Computed values

Compound & Space group & Case & Functional & Remark & Result \\
\hline
Ba$_{2}$V$_{2}$O$_{7}$ (barium pyrovanadate) & P$\bar{1}$, No. 2 & - & r²SCAN & - & minimum V–O interatomic distance 1.67 Å; minimum Ba–O interatomic distance 2.65 Å \\
Mg$_{2}$ZnP$_{2}$ (magnesium zinc phosphide) & P3m1, No. 156 & magnesium vacancy (VMg), Wyckoff site 1b, x = 1/3, y = 2/3, z = 0.36 & HSE06 & further charges may be stable & (+2/-2) charge transition level above the VBM 0.07 eV; (+2/-2) charge transition level below the CBM 1.58 eV \\
Si (silicon) & - & migration of the B$_\text{Si}$–V$_\text{Si}$ pair, q = -1, unpaired electrons: 2 & HSE06 & - & 3D migration barrier 2.24 eV; energy of the highest saddle point for an impurity jump 2.24 eV \\
BaVS3 & Cmc21 & (010) surface, ending in S over Ba, from the bulk band edges & HSE06 & - & VBM depth below vacuum 4.9 eV \\
NpAsSe & P21/m & - & r²SCAN & - & total DOS at the Fermi energy calculated with SOC 0.07 per eV per atom \\
Cu$_{2}$WO$_{4}$ (copper tungsten oxide) & P$\bar{1}$, No. 2 & oxygen vacancy (VO), 2i site at (0.49, 0.45, 0.66) & r²SCAN with HSE06 band edges & further charges may be stable & unpaired-spin count for q = +1 1; unpaired-spin count for q = 0 0.00 \\
Bi$_{6}$SiTe$_{10}$ & R$\bar{3}$m, No. 166 & tellurium vacancy (VTe), 6c position, (x, y, z) = (0, 0, 0.18), growth chemical potentials minimizing the defect's E$_{form}$ & r²SCAN+rVV10 with HSE06 band edges & further charges may be stable; By its imaginary polar vibration the perfect crystal would distort at 0 K, and these numbers are for the undistorted form & defect formation energy at mid-gap 1.33 eV \\
α-quartz SiO2 & P3221 & Hf on Si's site next to Mg on Si's site & HSE06 & - & pairing energy for Fermi level in the middle of the gap (positive means attraction) -0.05 eV; pairing energy for Fermi level at the conduction band minimum (positive means attraction) -0.05 eV \\